Formula	Space group	Functional	Net magnetic moment [μB per atom]
monoclinic Ga₂TeF₄	P2₁/c	DFT-r2SCAN	0.0